wurtzite-type GaN with lithium substituted on 16.7% and tantalum on 16.7% of the cation sites, fully relaxed, single Ga32Li8Ta8N48 SQS, single domain | HSE06 (remark: the same calculation in r2SCAN+rVV10 missed its lab check) | piezoelectric coefficient d31: -2.5 pm/V | piezoelectric coefficient d15: -2.4 pm/V
wurtzite Zn0.67Mg0.33O with 16.7% Ca on the cation sublattice, fully relaxed, single Zn24Mg16Ca8O48 SQS | PBEsol (remark: the same calculation in r2SCAN+rVV10 missed its lab check) | high-frequency dielectric constant perpendicular to the c axis: 3.84 | optical dielectric constant along the c-axis: 3.92